Computed values

BaSr2Ca4 (P3m1) | r²SCAN+SOC | average DOS within approximately ±0.2 eV of the Fermi level 1.219 states/eV per atom
Ti6CBi2 (I4/mmm) | PBEsol (remark: doubtful: the average over energy may be far from the value at the Fermi level itself, and can even change the other way) | average DOS within approximately ±0.2 eV of the Fermi level 1.019 states/eV per atom
MgLaSn (I4/mmm), (100) surface, 6.8 Å film | HSE06 (remark: doubtful) | average DOS within approximately ±0.2 eV of the Fermi level 0.727 states/eV per atom
(001)-oriented A15 Mo surface, 10.6-Å-thick slab | MS0 | average DOS within approximately ±0.2 eV of the Fermi level 0.835 states/eV per atom
(001)-oriented AgIn4 surface (I4/m), 4.9-Å-thick slab | r2SCAN (remark: doubtful) | average DOS within approximately ±0.2 eV of the Fermi level 0.643 states/eV per atom
(10-11)-oriented Co4Cu surface (R-3m), 8.5-Å-thick slab | r2SCAN | average DOS within approximately ±0.2 eV of the Fermi level 0.692 states/eV per atom | spin polarization near E_F -59.22 % | maximum local spin moment 2.072 μ_B
(010)-oriented La4Bi2AsN2 surface (C2/m), 6.2-Å-thick slab | HSE06 | average DOS within approximately ±0.2 eV of the Fermi level 0.188 states/eV per atom
Pt4Pd5Zn4 (I4/m), (110) surface, 13.7 Å film | r2SCAN | average DOS within approximately ±0.2 eV of the Fermi level 0.557 states/eV per atom
(100)-oriented IrIn surface (C2/m), 6.5-Å-thick slab | LDA (remark: doubtful: the cells may differ in a second way, such as a distortion that only some of them made, so their differences needn't come from the stated change) | average DOS within approximately ±0.2 eV of the Fermi level 0.651 states/eV per atom
Pd4Te (P-421c), (001) surface, 8.6 Å film | rVV10 | average DOS within approximately ±0.2 eV of the Fermi level 0.825 states/eV per atom
(010)-oriented alpha-RhBi2 surface, 10.2-Å-thick slab | HSE06 | average DOS within approximately ±0.2 eV of the Fermi level 0.334 states/eV per atom
IrPtTe6 (R-3) | r²SCAN-L | average DOS within approximately ±0.2 eV of the Fermi level 0.402 states/eV per atom
Mg2Pt4Pd2B (I4/mmm) | r2SCAN | average DOS within approximately ±0.2 eV of the Fermi level 0.445 states/eV per atom
(11-20)-oriented NiAl5 surface (P-3m1), 4.2-Å-thick slab | r2SCAN (remark: doubtful) | average DOS within approximately ±0.2 eV of the Fermi level 0.466 states/eV per atom
WRu3 (I4/mmm) | PBEsol | average DOS within approximately ±0.2 eV of the Fermi level 0.823 states/eV per atom | G_VRH 182.4 GPa | polycrystalline Young's modulus (Hill) 464.1 GPa | elastic constant C11 494.0 GPa | elastic constant C12 265.4 GPa | elastic constant C13 259.0 GPa
NbCo2Ga (Fm-3m), (110) surface, 8.3 Å film | BEEF-vdW | average DOS within approximately ±0.2 eV of the Fermi level 0.827 states/eV per atom | spin polarization near E_F 11.96 % | maximum local spin moment 0.682 μ_B
(110)-oriented MgY2Sc surface (P4/mmm), 12.4-Å-thick slab | PBEsol | average DOS within approximately ±0.2 eV of the Fermi level 1.712 states/eV per atom
MnSnS4 (P2/m), 2D sheet, 2L | LDA | average DOS within approximately ±0.2 eV of the Fermi level 0.253 states/eV per atom | spin polarization near E_F 13.30 % | maximum local spin moment 2.808 μ_B
(11-20)-oriented Ba2Pd6SiAs surface (R-3m), 10.0-Å-thick slab | HSE06 | average DOS within approximately ±0.2 eV of the Fermi level 0.216 states/eV per atom
(11-20)-oriented LuAuSi surface (P-6m2), 8.5-Å-thick slab | r²SCAN+SOC | average DOS within approximately ±0.2 eV of the Fermi level 0.483 states/eV per atom
(010)-oriented Ca3YZr2N6 surface (C2/m), 10.0-Å-thick slab | HISS | average DOS within approximately ±0.2 eV of the Fermi level 0.354 states/eV per atom
(100)-oriented Y2Pt2Bi surface (P4/mbm), 15.8-Å-thick slab | BEEF-vdW (remark: doubtful) | average DOS within approximately ±0.2 eV of the Fermi level 0.448 states/eV per atom
Zr4SnPN2 (P-6m2) | HSE12s | average DOS within approximately ±0.2 eV of the Fermi level 0.279 states/eV per atom
LiCeCu2P2 (P-3m1) | r2SCAN | average DOS within approximately ±0.2 eV of the Fermi level 0.803 states/eV per atom | spin polarization near E_F 90.60 % | maximum local spin moment 0.821 μ_B
(001)-oriented FeAlGe surface (P4/nmm), 10.9-Å-thick slab | PBEsol | average DOS within approximately ±0.2 eV of the Fermi level 0.638 states/eV per atom
FeIr8 (I4/mmm) | HSE06 | average DOS within approximately ±0.2 eV of the Fermi level 0.687 states/eV per atom | spin polarization near E_F 14.90 % | maximum local spin moment 3.578 μ_B
(110)-oriented MnAl4 surface (I4/m), 4.4-Å-thick slab | PBEsol | average DOS within approximately ±0.2 eV of the Fermi level 0.501 states/eV per atom | spin polarization near E_F -11.68 % | maximum local spin moment 2.232 μ_B
MgScIr2Ga2, thin (11-20)-oriented layer, thickness t ≈ 9 Å | r2SCAN (remark: doubtful) | average DOS within approximately ±0.2 eV of the Fermi level 0.407 states/eV per atom
CsCl-type ThSb | LDA | average DOS within approximately ±0.2 eV of the Fermi level 1.007 states/eV per atom | mean carrier speed at the Fermi energy 4.028 10⁵ m/s
(10-11)-oriented MgNi6Ge6 surface (P6/mmm), 3.8-Å-thick slab | HISS | average DOS within approximately ±0.2 eV of the Fermi level 0.368 states/eV per atom
(001)-oriented IrAg2Zn8 surface (Immm), 5.7-Å-thick slab | HSE06 | average DOS within approximately ±0.2 eV of the Fermi level 0.273 states/eV per atom
(100)-oriented ScZnSn surface (Pnma), 13.3-Å-thick slab | LDA | average DOS within approximately ±0.2 eV of the Fermi level 0.572 states/eV per atom